DFT results

Mn2Al5 (No. 127) by DFT-PBEsol => DOS within ~0.4 eV of E_F 0.513 states/eV per atom, near-E_F spin polarization -23.99 %, maximum local spin moment 1.998 μ_B
tetradymite-type Sb2SeTe2, 2D form, 3L by HSE03 => VBM depth below vacuum 4.80 eV
Ta2O5, (010) slab, thickness t ≈ 13 Å by DFT-PBE => length of lattice vector a 3.876 Å, cell length b 3.894 Å, avg. NN distance r_NN 1.944 Å, separation of the outermost nuclei along the surface normal 11.10 Å
PtGe2 (No. 58), (001)-oriented surface, thickness t = 7.3 Å by DFT (LDA) => work function φ 4.91 eV
TiSTe (P3m1), sheet, 2 layers by PBE+D3(BJ) => calculated band gap 0.00 eV
rock-salt TiN (Fm-3m), (110) surface, 5.9 Å film by DFT-PBEsol => avg. NN distance r_NN 2.002 Å, slab thickness between the outermost nuclei 4.404 Å, minimum interatomic distance 1.966 Å
FeSbO4 (No. 22), Fe_i[0] defect, 36-atom supercell by DFT (r2SCAN) (remark: doubtful: the moment doesn't fit the electron count, so bands are partly filled on this k-mesh) => total spin magnetic moment of the cell 4.184 μ_B, maximum local spin moment 3.746 μ_B
GeSi2O6 (No. 5), N_O defect (site 2 of 3), N doping level: 4.17% by HSE06@PBE => calculated energy of the lowest unoccupied state relative to the highest occupied state 3.106 eV, total spin magnetic moment of the cell 1 μ_B, maximum local spin moment 0.295 μ_B
L10 PtFe (P4/mmm), neutral Pt vacancy, 32-atom cell by DFT-PBEsol (remark: not the ground state) => average outward relaxation of the first-neighbor shell around the defect -0.051 Å, largest atomic shift in the host crystal 0.055 Å
Bi2Sb2STeSe4 (No. 6), 2D form, 2L by r²SCAN+rVV10 (remark: doubtful) => VBM depth below vacuum 5.82 eV
Sc2O3 (No. 167), (10-11)-oriented surface, thickness t = 4.4 Å by DFT-PBEsol => VBM depth below vacuum 5.00 eV
ScAl5N6 (No. 8) by DFT-PBEsol => calculated width of the largest electronic gap close to E_F 3.825 eV, calculated energy of the lowest unoccupied state relative to the highest occupied state 3.825 eV
ordered In0.25Ga0.75N (No. 156), H_i[0] defect, 32-atom supercell by DFT (r2SCAN) => largest atomic shift in the host crystal 0.338 Å
TaNb2C3 (No. 71) by MACE-MPA-0 (machine-learned potential) => atomic volume 11.4 Å3/atom
CsKNO8I (No. 119) by DFT-PBE => theoretical density 3.074 g cm⁻³, length of lattice vector a 5.864 Å, cell parameter along the c axis 13.85 Å, average distance between K and its 4 nearest neighbours 2.828 Å
GeCN2O (Cc) by DFT-PBE (remark: doubtful) => direction-averaged hole mass m_h (harmonic mean) 1.969 m_0
Ir3Rh (I4/mmm), (100) surface, 3.8 Å film by DFT-PBEsol => avg. NN distance r_NN 2.573 Å, slab thickness between the outermost nuclei 2.030 Å, minimum interatomic distance 2.568 Å
TiNiGe (No. 62), (100)-oriented surface, thickness t = 9.2 Å by DFT (LDA) => γ_surf 2.67 J m-2
Rb2SiBrI5 (No. 107), (100)-oriented surface, thickness t = 11.8 Å by CHGNet 0.3.0 (machine-learned potential) => γ_surf 0.03 J m-2
InPb (C2/m), (010) surface, 6.9 Å film by SevenNet-0 (machine-learned potential) => γ_surf 0.22 J m-2
Hf2Zr3S10, Se substituting for S (site 2 of 5) in a sheet, 1 in 20 by PBE0 => calculated width of the largest electronic gap close to E_F 2.692 eV, calculated energy of the lowest unoccupied state relative to the highest occupied state 2.692 eV
ordered In0.2Ga0.8P (No. 44), (100)-oriented surface, thickness t = 7.9 Å by DFT-PBE => calculated band gap 1.32 eV
Hf5NbN6 (No. 12), (100)-oriented surface, thickness t = 14.2 Å by DFT-PBE => work function φ 3.11 eV
PdTe2 (Pa-3), (001) surface, 6.7 Å film by PET-OMat-S (machine-learned potential) => γ_surf 0.20 J m-2